formula & space group & functional & conduction-band effective mass [m_0] \\
\hline
ScAlCl$_{6}$ & C2 & r2SCAN+rVV10 & 6.10 \\
Co$_{2}$CrO$_{5}$ & C2/c & r2SCAN+U & 2.70 \\
Ca$_{2}$AsP & P$\bar{6}$m2 & r2SCAN+rVV10 & 0.21 \\
Rb$_{2}$ScIO$_{6}$ & R$\bar{3}$m & r2SCAN meta-GGA & 2.50 \\
SrPbMnCl$_{6}$ & P$\bar{3}$1c & r2SCAN+U+rVV10 & 1.10 \\
MgTe & P6$_{3}$/mmc & r2SCAN+rVV10 & 0.26 \\
CsH & Cmcm & r2SCAN+rVV10 & 0.45 \\
C$_{14}$H$_{18}$O$_{2}$ & P$\bar{1}$ & r2SCAN+rVV10 & 8.90 \\
InCmS$_{3}$ & Pmc2$_{1}$ & r2SCAN meta-GGA & 0.78 \\
Li2ErTmS4 & P2/m & r2SCAN meta-GGA & 0.48 \\
CrFeP & Pnma & r2SCAN meta-GGA & 5.30 \\
CsZnTiOF$_{5}$ & Imma & r2SCAN meta-GGA & 2.00 \\